Computed values

We ran r2SCAN+rVV10 with HSE06 band edges on BeTe(110) covered by Mo(110) (remark: this method failed a lab check: a barrier's change between two metals on one substrate) and found that its electron Schottky barrier is 1.24 eV and its hole Schottky barrier is 1.15 eV.

We ran r2SCAN+rVV10 with HSE06 band edges on trigonal Si₃N₄(101̄0) covered by TaAs₂(100) (remark: this method failed a lab check: a barrier's change between two metals on one substrate) and found that its electron Schottky barrier is 4.13 eV and its hole Schottky barrier is 2.01 eV.

We ran r2SCAN+rVV10 with HSE06 band edges on SrMg₂As₂(0001) covered by Ti₂O(0001) (remark: this method failed a lab check: a barrier's change between two metals on one substrate) and found that its electron Schottky barrier is 0.317 eV and its hole Schottky barrier is 1.54 eV.

We ran r2SCAN+rVV10 with HSE06 band edges on BiI₃(0001) covered by TiSi₂(010) [Fddd] (remark: this method failed a lab check: a barrier's change between two metals on one substrate) and found that its electron Schottky barrier is -0.0277 eV and its hole Schottky barrier is 2.03 eV.

We ran r2SCAN+rVV10 with HSE06 band edges on RbLuO₂(0001) covered by Au(111) (remark: this method failed a lab check: a barrier's change between two metals on one substrate) and found that its electron Schottky barrier is 4.44 eV and its hole Schottky barrier is 0.734 eV.

We ran r2SCAN+rVV10 with HSE06 band edges on Fm-3m Cu(111) on Fm-3m Li2Se(111) (remark: this method failed a lab check: a barrier's change between two metals on one substrate) and found that its electron Schottky barrier is 1.48 eV and its hole Schottky barrier is 2.19 eV.

We ran r2SCAN+rVV10 with HSE06 band edges on InAs(111)A covered by AlTi₄N₃(0001) (remark: this method failed a lab check: a barrier's change between two metals on one substrate) and found that its electron Schottky barrier is 0.0173 eV and its hole Schottky barrier is 0.273 eV.

We ran r2SCAN+rVV10 with HSE06 band edges on InGaO₃(112̄0) covered by PtGe₂(010) (remark: this method failed a lab check: a barrier's change between two metals on one substrate) and found that its electron Schottky barrier is -0.0476 eV and its hole Schottky barrier is 3.34 eV.

When Mg₂GeO₄(110) covered by Pd(110) is calculated with r2SCAN+rVV10 with HSE06 band edges (remark: this method failed a lab check: a barrier's change between two metals on one substrate), the electron Schottky barrier is 2.28 eV and the hole Schottky barrier is 2.97 eV.

We ran r2SCAN+rVV10 with HSE06 band edges on hexagonal MoS₂(0001) covered by Ti₃AlC₂(0001) (remark: this method failed a lab check: a barrier's change between two metals on one substrate) and found that its electron Schottky barrier is 0.515 eV and its hole Schottky barrier is 0.931 eV.

We ran r2SCAN+rVV10 with HSE06 band edges on Rh₂O₃(100) covered by NiGe(001) (remark: this method failed a lab check: a barrier's change between two metals on one substrate) and found that its electron Schottky barrier is 1.16 eV and its hole Schottky barrier is 1.41 eV.

We ran r2SCAN+rVV10 with HSE06 band edges on Si₂N₂O(110) covered by Ni₃Sn₄(100) (remark: this method failed a lab check: a barrier's change between two metals on one substrate) and found that its electron Schottky barrier is 4.19 eV and its hole Schottky barrier is 2.46 eV.